r²SCAN+U+rVV10 gives Fe9O10 (P-1) a volume of 10.6 Å³/atom.
r²SCAN+U predicts that NaMg7GeV15O32 (P1) has a volume of 10.8 Å³/atom.